{"compound": "aqueous reaction Br2 + Si2H6 → SiH3Br + SiH3Br", "system": "undissociated solutes at 1 mol L⁻¹ in pure water, no explicit solvent molecules", "method": "DLPNO-CCSD(T)/CBS//B3LYP-D4 plus ωB97M-V/SMD solvation", "remark": "checked against only a few measurements", "Gibbs energy of reaction at 25 °C [kJ/mol]": -272.3}
{"compound": "GaEt3 adsorbed on fluorinated rutile TiO2(110), with 5.2 terminal F and 5.2 bridging F per nm²", "system": "coverage 0.87 per nm², reacted: split into GaC4H10 (on F) and C2H5 (on F), 1 Ga-C bond opened", "method": "HSE06-D3//r²SCAN+rVV10", "remark": "not checked against measurements; the program warned about an electronic state; a self-trapped state could be lower; the gap nearly closes, so it's sensitive to the cell and method; depends on the slab's thickness; the surface is metastable, as it has a lower form", "reactive adsorption energy from the gas (negative if exothermic) [eV]": -1.68}
{"compound": "SiH3Cl/Si-covered δ-Ni2Si(100) (b < a < c, Ni-terminated, 13.4 Si/nm²)", "system": "cell cross-section 1.05 nm^2", "method": "rev-vdW-DF2", "remark": "this method missed its lab check on clean surfaces", "adsorption energy (negative if bound) [eV]": -0.39}
{"compound": "TiN(111)/o-Hf0.5Zr0.5O2/TiN(111) heterostructure with extra O at an areal density of 5.6 nm⁻²", "system": "Ti atom (bonded to 1 H at 2.04 Å, 3 N at 2.07 to 2.10 Å and 2 O at 2.16 to 2.38 Å; bonded to the added H; in the electrode's outer plane that the polarization points away from) at H on O's site (1.2 Å outside the electrode's outer plane that the polarization points away from) in a stack", "method": "PBEsol ΔSCF on r²SCAN geometries", "remark": "atoms' shifts narrowly missed their lab check; one small model of the interface; the oxide has a head-to-head domain wall", "core-level Ti 2p binding-energy shift (relative to the same atom without the defect) [eV]": -0.30, "initial-state part of the Ti 2p shift (relative to the same atom without the defect) [eV]": -0.33, "final-state (screening) part of the Ti 2p shift (relative to the same atom without the defect) [eV]": 0.03}
{"compound": "4H-SiC (space group P6₃mc) in which Pb replaces 6.25% of the C atoms (3.0×10²¹ cm⁻³)", "system": "neutral dopants periodically arranged on hexagonal sites (4 Si neighbors, symmetry 3m), undoped lattice constants from r2SCAN, SOC omitted", "method": "HSE06 on r²SCAN geometries", "remark": "not checked against measurements; the structure may be peculiar to so small a cell; another form is close in energy, and other methods may prefer it; the doped cell is a semimetal", "theoretical mean energy of the lowest impurity band in the gap (above the valence band edge) [eV]": 0.12, "theoretical bottom of the lowest impurity band in the gap (above the valence band edge) [eV]": -0.15, "theoretical top of the lowest impurity band in the gap (above the valence band edge) [eV]": 0.40, "filling of the lowest impurity band in the gap [%]": 100, "share on Pb of the lowest impurity band in the gap [%]": 15, "share on Pb's neighbors of the lowest impurity band in the gap [%]": 27}
{"compound": "ZrN", "space_group": "Fm-3m, cubic", "system": "copper atoms randomly occupying zirconium lattice sites, Zr-site fraction 6%, overall site fraction 2.9/100", "method": "GGA-PBEsol", "density [g/cm³]": 7.30, "volume change from the perfect crystal with as many sites (uncertain by 0.5 points or more) [%]": -0.2}
{"compound": "α-Al2O3", "space_group": "R-3c, rhombohedral", "system": "platinum at an interstitial site, net magnetization 1 μB (q = +3), 0 μB (q = +2)", "method": "HISS", "remark": "the same atoms are lower as another defect; such barriers missed their lab check, and real ones can be far lower", "classical capture barrier from the configuration-coordinate curves (hole capture at charge +2) [eV]": 0.54, "Marcus capture barrier (hole capture at charge +2) [eV]": 0.39}
{"compound": "rearranged bare β-Si3N4(0001) after hydrogen adsorption to a coverage of 4.0 nm⁻²", "system": "reaction H(g) → H(surface), 1.50 nm^2 surface supercell", "method": "rev-vdW-DF2//r²SCAN+rVV10", "remark": "not checked against measurements; its edge-sharing tetrahedra may be unusually reactive", "mean reaction energy (from zero up to this coverage) [eV]": -3.76}
{"compound": "gas-phase dissociation W(CO)4(NMe3)⁺ (rearranged) → W(CO)3(NMe3) + CO⁺", "method": "ωB97M-V//ωB97X-D3(BJ)", "remark": "not checked against measurements; far from the other functionals", "dissociation energy at 0 K [eV]": 9.12}
{"compound": "monoclinic ZrO2", "space_group": "P2_1/c, monoclinic", "system": "yttrium–fluorine complex (Y_Zr–F_O), charge -1, spin 1/2, on the O site with 3 Zr at a mean 2.09 Å, about C1 symmetry, nucleus: F with 2 Zr at 2.18 to 2.24 Å, 1 Y at 2.24 Å and 1 O at 2.51 Å, part of the defect, 2.18 Å from the atom with the most spin", "method": "PBEsol on HSE06 geometries", "net spin on the atom (in its Voronoi cell) [electrons]": 0.009}
{"compound": "cubic Y2O3", "space_group": "Ia-3", "system": "F on O's site next to Si on Y's site, charge 0, C1 symmetry, local vibrational mode: the highest of 3", "method": "r²SCAN", "share of the mode's kinetic energy (on the defect's Si)": 0.38, "share of the mode's kinetic energy (on an O 1.70 Å from the defect's Si, the higher in share of 2 such)": 0.31, "share of the mode's kinetic energy (on an O 1.70 Å from the defect's Si, the lower in share of 2 such)": 0.12, "share of the mode's kinetic energy (on an O 1.71 Å from the defect's Si)": 0.12, "angle of the motion from a ⟨111⟩ direction (for the defect's Si) [degrees]": 11}
{"compound": "a-In–Ga–Zn–O with cation ratio In:Ga:Zn = 2:1:3", "system": "Zn atom (bonded to 4 O; 2.93 Å from the defect) at interstitial H (charge +1; as a hydroxyl; nearest metals In at 2.4 Å, Zn at 2.4 Å, Zn at 2.5 Å, Zn at 2.6 Å and Zn at 2.7 Å)", "method": "HSE06 on r²SCAN geometries", "remark": "such values missed their lab check; a learned potential made the glass; the sign means little, as η is near 1", "quadrupole coupling C_Q of ⁶⁷Zn [MHz]": 22.5}
{"compound": "the reaction Al(N(CH3)2)3* → Al(N(CH3)2)2* + N(CH3)2* on Al/Ni-terminated NiAl(110) precovered with 3.7 PF3 per nm²", "system": "1.64 nm² cell", "method": "r²SCAN+rVV10//rev-vdW-DF2", "remark": "the same calculation in rev-vdW-DF2 missed its lab check on clean surfaces' barriers", "energy of the transition state relative to the gas-phase reactant [eV]": -0.78, "energy of the transition state less that on the clean surface, both relative to the gas [eV]": 1.23}
{"compound": "aqueous conversion of [Fe(C2O4)(OH)(H2O)3]⁻ (octahedral, quintet, ligand bound by 2 carboxyl O) to [Fe(C2O4)(OH)(H2O)]⁻ (tetrahedral, quintet, ligand bound by 2 carboxyl O)", "system": "balanced by liquid water; ligand, in any protonation state: oxalate", "method": "r²SCAN-D4/SMD//B3LYP-D4 with no outer waters", "remark": "not checked against measurements", "standard Gibbs energy change at 25 °C [kJ/mol]": 9.2}
{"compound": "hydroxylated monoclinic HfO2(-111), with 2.3 terminal OH, 2.3 bridging OH and 2.3 H2O per nm²", "system": "recoil ejection of H from the surface, outermost H atom with 1 H-O bond to the surface, recoil along the outward surface normal, 1.31 nm² cell, 0 K", "method": "RPBE on r²SCAN geometries", "remark": "not checked against measurements", "frozen-atom removal energy (to take neutral H far away with every atom frozen) [eV]": 4.88}
{"compound": "Ge(110) covered with hydrogen except at the reacting site", "system": "band of the bend of GeH bonded to three Ge (2 modes per cell) beside the reacting site before the step GeH4(g) → GeH3* + H* (at two bonded surface atoms (bare Ge and bare Ge)), supercell cross-section 1.4 nm²", "method": "rev-vdW-DF2", "harmonic wavenumber (intensity-weighted mean) [cm-1]": 547}
{"compound": "bare (111)-oriented copper surface", "system": "surface Cu atom (bonded to H and 9 Cu; 0.1 Å above the adsorbate-free surface's top heavy atom; one of 3 alike) beside the adsorbed product of the step B2H6 → H* + B2H5* (B2H6 dissociates at its B-H bond), surface coverage 1.14 nm⁻²", "method": "RPBE ΔSCF on r²SCAN+rVV10 geometries", "remark": "its lab check passed, but had no case like this; the product may have lower forms", "core-level Cu 2p3/2 binding energy (from the Fermi level, calibrated to one measured line) [eV]": 932.70, "core-level Cu 2p3/2 binding-energy shift (relative to the substrate's own line) [eV]": -0.11}
{"compound": "HfSiO4", "space_group": "I4_1/amd, tetragonal", "system": "nickel substitutional on hafnium, charge -2, spin 1, approx. C2v", "method": "r²SCAN on HSE06 geometries", "net spin on all the Hf atoms [electrons]": 0.01, "net spin on all the Ni atoms [electrons]": 1.76, "net spin on all the O atoms [electrons]": 0.23, "net spin on all the Si atoms [electrons]": 0.01}
{"compound": "reaction Co(iPr-dad)2* → Co(iPr-dad)* + iPr-dad* on Si-terminated CoSi2(111) precovered with 6.1 H per nm²", "system": "1.49 nm² cell, iPr-dad: 1,4-diisopropyl-1,4-diazabutadiene", "method": "harmonic transition-state theory on r²SCAN+rVV10//rev-vdW-DF2", "remark": "the same calculation in rev-vdW-DF2 missed its lab check on clean surfaces' barriers; a structure isn't fully relaxed; may be too fast, as any rise to the separated fragments isn't counted", "log10 of the forward rate constant in s⁻¹ (200 °C)": -1.7, "log10 of the forward rate constant in s⁻¹ (300 °C)": 0.7, "log10 of the forward rate constant in s⁻¹ (400 °C)": 2.5}
{"compound": "Ir(100) with adsorbed CCHCC(O)CH2CH2CC", "method": "rev-vdW-DF2", "shortest bond from adsorbate C to surface Ir [Å]": 1.96, "shortest bond from adsorbate O to surface Ir [Å]": 2.02, "longest C-C bond length within the adsorbate [Å]": 1.54, "C-O bond length within the adsorbate [Å]": 1.37}
{"compound": "amorphous Si4O5N2", "system": "reaction Si-O + HBr → Si-Br + H-O of one molecule with one Si-O bond, at the bond with the lowest transition state found", "method": "r²SCAN+rVV10", "remark": "barely checked against measurements; a learned potential made the glass; probably about 0.2 eV too low, to judge by coupled cluster on molecules", "activation barrier (from the molecule's lowest state beside the bond) [eV]": 0.35}
{"compound": "Ga2O3 in the amorphous phase", "system": "O atom (bonded to 3 Ga; 3.39 Å from the defect) at an O vacancy (charge +2; the missing O was bonded to 4 Ga; nearest metals Ga at 2.1 Å, Ga at 2.1 Å, Ga at 2.3 Å, Ga at 2.4 Å and Ga at 3.1 Å)", "method": "r²SCAN", "remark": "such values missed their lab check; a learned potential made the glass", "quadrupole coupling C_Q of ¹⁷O [MHz]": 4.87, "field-gradient asymmetry η": 0.52}
{"compound": "the aqueous oxidation of the Ga-As bond of Ga(OH)2(H2O)-AsH2 (a cluster model of GaAs) by H2O2", "system": "1 further explicit water, etchant at 1 mol/L, multistep oxidation", "method": "r²SCAN-D4/SMD//B3LYP-D4", "remark": "this method missed its lab check; includes the metal's uptake of water; the metal may hold too few waters", "Gibbs energy of the first transition state relative to the separated reactants (Ga-O forms and Ga-O breaks, 25 °C) [kJ/mol]": 30.0, "Gibbs energy of the first intermediate relative to the separated reactants (with the bond whole and a new group other than water on the metal, 25 °C) [kJ/mol]": 13.7, "Gibbs energy of the second transition state relative to the separated reactants (3 H transfers, 25 °C) [kJ/mol]": 63.6, "Gibbs energy of the second intermediate relative to the separated reactants (with the bond whole and a new group other than water on the metal, 25 °C) [kJ/mol]": 29.1, "Gibbs energy of the third transition state relative to the separated reactants (As-O forms, Ga-As breaks, O-O breaks and H transfer, 25 °C) [kJ/mol]": 54.7}
{"compound": "shorted capacitor with a tetragonal BaTiO3 (001) ferroelectric layer (P4mm) on SrRuO3(001) with SrO termination and under Pt(001)", "system": "17 cation planes thick, ending in TiO2, cubic perovskite SrRuO3 and fcc Pt strained to fit the film, abrupt single-domain model, polarized away from the top interface, reached by spontaneous reversal from the opposite polarity, at the interface that the polarization points away from", "method": "r²SCAN+rVV10", "remark": "not checked against measurements", "distance from the film's outermost cations to the electrode's first plane [Å]": 2.15, "buckling of the electrode's first plane [Å]": 0.00, "Bader charge of the nearer half of the electrode [e/nm²]": 0.40, "mean Bader charge of the film's outermost O [e]": -1.14, "greatest height of the film's O beyond its outermost cations [Å]": 0.04}